Simulation summary

AgAu<sub>2</sub>Ca<sub>5</sub> (space group I4/mcm); r²SCAN; energy of formation: -0.57 eV/atom
Cr<sub>2</sub>O<sub>24</sub>P<sub>6</sub>SnV<sub>3</sub> (space group P1); r2SCAN+U; energy of formation: -2.42 eV/atom